DFT results

Within rev-vdW-DF2, the dissociation of adsorbed SiF2CH3 into adsorbed CH3 and adsorbed SiF2 on the Ru/Si-terminated (110) surface of CsCl-type RuSi is found to have a C-Si bond length in the transition state (breaking bond) of 2.87 angstrom, a modulus of the imaginary harmonic frequency of the transition structure on a rigid slab of 39 1/cm, a q_Bader(ads) at the TS of 0.04 e and a ZPE(TS) − ZPE(reactant state) of -0.03 eV.